Computed values

HfZr3 (space group Imm2) was studied in r2SCAN, where its interband ε2 (0.5 eV) equals 30, its interband ε2 (0.75 eV) equals 56, its interband ε2 (1 eV) equals 41, its interband ε2 (1.25 eV) equals 34, its interband ε2 (1.5 eV) equals 37 and its interband ε2 (2 eV) equals 29.
Within r2SCAN, Sr3Au3Zn2 (space group Cmcm) is found to have an interband ε2 (3 eV) of 5.8 and an interband ε2 (5 eV) of 5.1.
Ba2AuSi2 (space group C2/m) was studied in r2SCAN, where its interband ε2 (0.5 eV) equals 35, its interband ε2 (0.75 eV) equals 26, its interband ε2 (1 eV) equals 12, its interband ε2 (1.25 eV) equals 12, its interband ε2 (1.5 eV) equals 15 and its interband ε2 (2 eV) equals 12.
Rb2GdF6 (space group P-62m) was studied in r2SCAN, where its interband ε2 (0.5 eV) equals 7.1, its interband ε2 (0.75 eV) equals 4.1, its interband ε2 (1 eV) equals 2.1, its interband ε2 (1.25 eV) equals 0.94, its interband ε2 (1.5 eV) equals 0.10 and its interband ε2 (2 eV) equals 0.03.
CaPd3Sn2 (space group P6/mmm) was studied in r2SCAN, where its interband ε2 (3 eV) equals 7.9 and its interband ε2 (5 eV) equals 6.7.
Y2ScS3 (space group P-3m1) was studied in r2SCAN, where its interband ε2 (3 eV) equals 1.2 and its interband ε2 (5 eV) equals 3.7.
La3Al2O7 (space group I4/mmm) was studied in r2SCAN, where its interband ε2 (0.5 eV) equals 0.00, its interband ε2 (0.75 eV) equals 0.42, its interband ε2 (1 eV) equals 2.0, its interband ε2 (1.25 eV) equals 3.6, its interband ε2 (1.5 eV) equals 4.2 and its interband ε2 (2 eV) equals 2.1.
TaNbC2 (space group R-3m) was studied in r2SCAN, where its interband ε2 (3 eV) equals 7.1 and its interband ε2 (5 eV) equals 13.
Within r2SCAN, La3Ni3Sn (space group P63/m) is found to have an interband ε2 (0.5 eV) of 37, an interband ε2 (0.75 eV) of 34, an interband ε2 (1 eV) of 35, an interband ε2 (1.25 eV) of 29, an interband ε2 (1.5 eV) of 28 and an interband ε2 (2 eV) of 26.
Within r2SCAN, La3Cu2Zn2As4 (space group P-3m1) is found to have an interband ε2 (0.5 eV) of 5.1, an interband ε2 (0.75 eV) of 2.9, an interband ε2 (1 eV) of 4.8, an interband ε2 (1.25 eV) of 9.9, an interband ε2 (1.5 eV) of 15 and an interband ε2 (2 eV) of 12.
Within r2SCAN, Sc2IrCuGa4 (space group Amm2) is found to have an interband ε2 (3 eV) of 16 and an interband ε2 (5 eV) of 9.6.
CrMn6Ge6 (space group P6/mmm) was studied in r2SCAN, where its interband ε2 (3 eV) equals 16 and its interband ε2 (5 eV) equals 12.
BiMo2S2 (space group P21/m) was studied in r2SCAN, where its interband ε2 (3 eV) equals 18 and its interband ε2 (5 eV) equals 9.6.
Within r2SCAN, Y4CNS2 (space group P-3m1) is found to have an interband ε2 (3 eV) of 4.6 and an interband ε2 (5 eV) of 4.5.
Sr2NiAuN (space group P4/mmm) was studied in r2SCAN, where its interband ε2 (3 eV) equals 6.1 and its interband ε2 (5 eV) equals 4.8.
LiPuN2 (space group I41/amd) was studied in r2SCAN, where its interband ε2 (3 eV) equals 7.0 and its interband ε2 (5 eV) equals 8.1.